First-principles data

Q: What does DD-r2SCANH give for Zn8SeTe7 (P3m1) (biaxial ε∥ = -3%, (10-10) plane)?
A: The calculated band gap is 1.80 eV.

Q: What does HSE06 hybrid DFT give for Sc6WO12 (R-3)?
A: The calculated band gap is 4.79 eV.

Q: What does r2SCAN meta-GGA give for CeFeGe3 (I4mm) (+2% uniaxial strain along [001], other dimensions held)?
A: The energy relative to the unstrained cell is 3.886 meV/atom and the uniaxial stress, positive in tension is 3.452 GPa.

Q: What does r2SCAN+rVV10 give for PbSnTe2 (R3m) (uniaxial strain ∥ [1-100]: -1.2%)?
A: The energy relative to the unstrained cell is 0.607 meV/atom and the uniaxial stress, positive in tension is -0.469 GPa.